Computed values

| Crystal | Space group | System | Theory | Remark | Result |
|---|---|---|---|---|---|
| MoO(CH₂CHCH₂)* dissociation into MoO* and CH₂CHCH₂* on Mo(321) | - | - | rev-vdW-DF2 | - | r(Mo···C) of the scissile bond in the transition structure 3.21 angstrom; absolute value of the transition-state imaginary frequency, frozen slab 222 cm-1; transition-state net Bader charge of the adsorbate -1.68 e; ZPE(TS) − ZPE(reactant state) -0.05 eV |
| O at the coincidence interface of Mo(001) with TiN(001) | - | one solute atom per 0.79 nm², matched at 8:9 surface cells, rotated by 45°, TiN strained by -0.7% and -0.7% | r2SCAN | not checked against measurements; an idealized interface, with no sites tried inside the TiN | segregation energy at the most stable site, relative to an interstitial site in bulk Mo (negative = favorable segregation) -2.67 eV |
| clean Si(001)-2×1 having a lone arsenic atom in the subsurface position just under the site | - | reaction GeH4(g) → GeH3* + H* (dissociative adsorption) at the two atoms of one dimer (bare Si and bare Si), in-plane supercell area 2.36 nm² | r2SCAN+rVV10 | - | Ge-Si internuclear distance across the new bond in the optimized product structure 2.37 angstrom; H-Si internuclear distance across the new bond in the optimized product structure 1.49 angstrom |
| the gas-phase reaction WCl6 + H2 → WHCl5 + HCl | - | - | r2SCAN-D4//PBE0-D3(BJ) | not checked against measurements | 298 K reaction enthalpy 93.6 kJ mol⁻¹ |
| isolated system of one neutral vanadium atom and one neutral technetium atom | - | lowest state found, referenced to the free atoms | scalar-relativistic CCSD(T) | not checked against measurements | energy relative to the separated atoms at R = 0.7 Å 524.7 eV; energy relative to the separated atoms at R = 0.8 Å 290.6 eV; energy relative to the separated atoms at R = 0.9 Å 164.3 eV; energy relative to the separated atoms at R = 1 Å 93.88 eV; energy relative to the separated atoms at R = 1.1 Å 52.81 eV |
| amorphous InGaZnO4 | - | O atom (bonded to 1 Ga and 2 Zn; 2.13 Å from the defect) at interstitial H (charge -1; as a hydroxyl; nearest metals Zn at 2.4 Å, Zn at 2.6 Å, In at 2.8 Å, In at 2.8 Å and In at 2.9 Å) | LAK on r2SCAN geometries | such values missed their lab check; a learned potential made the glass; it may ionize in a larger cell; metals trap two of the electrons, and in HSE06 such forms are almost never as stable as charge +1 | ¹⁷O quadrupole coupling constant (C_Q) 4.55 MHz |
| gaseous c-C4H2F6 | - | name: 1,1,2,2,3,3-hexafluorocyclobutane | binary-encounter-Bethe (BEB) theory on Hartree-Fock orbitals with an ωB97M-V threshold | its ionization threshold is unsure | maximum total EI cross section 11.5 Å² |
| AlSb | #216 | (111) coherent twin boundary, rotation-type twin, compressed by 3% perpendicular to the fault plane, constant-stress enthalpy including the work term, boundary-to-boundary separation 34 Å | TASK on r2SCAN geometries | not checked against measurements; a shift away from the gap comes only from the repetition | calculated band-gap shrinkage -0.018 eV; valence band edge shift with respect to the perfect crystal -0.003 eV; CBM shift relative to the perfect crystal 0.015 eV |
| 3C-SiC (F-43m) containing 3.0×10²¹ cm⁻³ of substitutional Ge_C (6.25% of the C sublattice) | - | periodic charge-neutral doping, pristine r2SCAN lattice constants, SOC not included | TASK on r2SCAN geometries | not checked against measurements | ratio of doped to pristine conduction band velocity where E_F would lie with one electron per dopant, corrected for the array's zone folding 1; conduction-band spectral weight after unfolding, at the energy one electron per impurity atom would reach 87 %; Ge contribution to the conduction band at the energy reached by filling it with one electron per dopant 5.2 %; CB weight on replaced host atom (undoped, at E_F for n = N_dopant) 1.6 % |
| gas-phase ion-pair formation e⁻ + AsMe2Ph → AsMe2⁺ + Ph⁻ + e⁻ | - | - | B2GP-PLYP-D3(BJ)//ωB97X-D3(BJ) | not checked against measurements | thermodynamic energy threshold E_thr at 0 K 10.04 eV |
| hexagonal GaN | - | Mn substitutional on Ga, neutral charge state, spin moment 4 μ_B, orientationally averaged | HSE06 (partly with r2SCAN force constants) + T-matrix and Boltzmann transport | the same calculation in r2SCAN missed its lab check; leaves out scattering by the defect's spin or reorientation; from a small supercell, whose images affect the defect strongly | κ_ph (T = 300 K, n_def = 1 × 10¹⁷ cm⁻³) 238 W/(m K); k_L (300 K, defect conc. 1e18 cm⁻³) 232 W/(m K); κ_ph (T = 300 K, n_def = 1 × 10¹⁹ cm⁻³) 194 W/(m K); 300 K lattice thermal conductivity at a defect density of 1E20 cm-3 97.3 W/(m K); phonon heat conductivity for 1 × 10²¹ defects per cubic centimeter at 300 K 28.5 W/(m K) |
| CoSi | P213 | free-standing 0.66 nm thick (100) film, 12 atomic layers, both faces Co/Si-terminated and cut 0.87 Å above the next Co/Si layer, with 5.2 O atoms/nm² adsorbed in an ordered layer on the top face | r2SCAN | magnetic here, unlike the bulk, perhaps spuriously | adsorption height of O relative to the highest film atom 1.00 angstrom; shortest O–Si adsorbate–substrate distance 1.72 angstrom; shortest O–Co adsorbate–substrate distance 1.96 angstrom |
| Si | #227 | cleavage fracture along a (111) sheet of H_i defects, hydrogen sheet concentration 15.61/nm², equivalent to 2 in each primitive planar cell, neutral supercell, split at an interlayer distance of 2.36 Å | PBEsol on rescaled r2SCAN geometries | not checked against measurements; the guests by themselves already part the crystal | change in unrelaxed cleavage energy per H atom with respect to the pristine crystal -1.32 eV; peak cohesive stress in unrelaxed cleavage, approximated by the stress at r2SCAN's peak-stress opening 0.07 GPa; peak traction change Δσ_max/σ_max,0 relative to the pure crystal (estimated at the r²SCAN peak opening) -99.7 % |
| SiH2(NEt2)2 adsorbed on bare TiN(100) | - | non-dissociative adsorption, θ = 0.56 nm⁻² | r2SCAN+rVV10 | - | surface deformation energy 0.39 eV; adsorbate strain energy (distortion/interaction analysis) 2.12 eV; adsorbate-surface interaction energy E_int at the adsorbed geometry -5.14 eV; nonlocal dispersion contribution to the adsorption energy -0.99 eV |
| AlCl₃ on amorphous HfO₂ bearing 6.7 nm⁻² F | - | non-dissociative adsorption, θ = 0.84 nm⁻² | RPA+rSE@PBEsol//r2SCAN+rVV10 | not checked against measurements; one small patch, and a learned potential made the glass; counts from the monomer, though the vapour can be largely dimers; the surface is metastable, as it has a lower form | energy of adsorption, negative when adsorption is favorable -2.22 eV |
| the gas-phase protolysis SiH2I2 + HCOOH → SiHI2OCHO + H2 | - | - | PW6B95-D3(BJ)//ωB97X-D3(BJ) | - | ΔH_r(T = 298 K) -69.9 kJ mol⁻¹ |
| α-cristobalite SiO2(101) with 2.4 OSiMe3 and 2.4 OH per nm² | - | O atom (in O2; bonded to O, and to Si of the surface) of reacted O2 (turned into CH3O2 (with CH3 from the slab, on Si)), coverage 0.61 per nm² | PBEsol ΔSCF on r2SCAN+rVV10 geometries | its lab check passed, but had no case like this; one of several forms of this termination; other products may be lower; less sure, as electrons probably drifted into a level that the hole pulls down | E_B(O 1s) (adsorbate-free surface E_vac = 0, calibrated to one experimental line) 537.97 eV; O 1s chemical shift referenced to the substrate's own O 1s line 0.74 eV |
| gaseous Rh(EtCp)(CO) | - | name: carbonyl(ethylcyclopentadienyl)rhodium | ωB97M-V without VV10//ωB97X-D3(BJ) | a ground state's spin is unsure | dipole moment μ 1.95 D |
| W (110), bare | - | reaction [C2H5O]* + HfI4 → I* + [C2H5O]HfI3 at a full inhibitor layer of ethanol (bound by EtOH → C2H5O* + ½ H2; 6.7 per nm²), in-plane cell area 1.48 nm² | rev-vdW-DF2//r2SCAN+rVV10 | not checked against measurements | energy of the adsorbed products relative to the separated reactants -0.62 eV |
| bare TiN(100) versus amorphous SiO₂ with 4.1 OH per nm² | - | initial uptake of GaCl3 with no inhibitor, precursor partial pressure 10 Pa | transition-state theory on r2SCAN+rVV10 (no better than guessing on published processes) | this method missed its lab check on sticking probabilities; first steps on ideal surfaces, not a film's selectivity; one patch of a glass that a learned potential made; the slab has a lower form; this approach missed its lab check on selectivity; uptake on TiN(100) may be too high | log10(rate on TiN(100) / rate on SiO₂) at 150 °C 0.0; log10(rate on TiN(100) / rate on SiO₂) at 250 °C 0.1; log10(rate on TiN(100) / rate on SiO₂) at 350 °C 0.4 |
| adsorbed Al(N(CH₃)₂)F₂ on the mixed Al–Rh-terminated (110) facet of RhAl | - | - | detailed balance with unit sticking on rev-vdW-DF2 | this method missed its lab check on binding energies | log₁₀ of the desorption rate coefficient in s⁻¹ at 200 °C -6.6; log₁₀ of the desorption rate coefficient in s⁻¹ at 300 °C -2.3; log₁₀ of the desorption rate coefficient in s⁻¹ at 400 °C 0.7 |
| reaction AlCpCl* → AlCl* + (Cp)* on Al-terminated γ-TiAl(110) | - | - | r2SCAN+rVV10//rev-vdW-DF2 | the same calculation in rev-vdW-DF2 missed its lab check; the saddle has no imaginary mode on a rigid slab; the slab's lower magnetic state isn't used | transition-state energy relative to the adsorbed reactant 0.44 eV |
| monoclinic ZrO₂ | - | C substitutional on O next to a Mg substitutional on Zr, charge +4, at a 3-fold site of O, C1 symmetry, local vibrational mode: the 2nd highest of 3 | RPBE at r2SCAN's lattice | its lab check passed, but had no case like this | harmonic wavenumber ν̃ 1410 cm-1 |
| In-Ga-Zn oxide (amorphous, 2:1:2 metal atomic ratio) | - | O atom (bonded to 2 In and 2 Ga; 2.99 Å from the defect) at an O vacancy (charge 0; the missing O was bonded to 1 In, 1 Ga and 2 Zn; nearest metals Zn at 1.6 Å, Ga at 1.8 Å, Zn at 1.8 Å, In at 2.9 Å and Zn at 3.4 Å) | r2SCAN | not checked against measurements; a learned potential made the glass; with the core hole its sign may differ | O 1s XPS binding energy shift (initial-state approximation) referenced to the mean of all O sites in the defect-free film 0.17 eV; initial-state O 1s core-level shift (CLS) from the same atom's binding energy in the pristine structure 0.09 eV |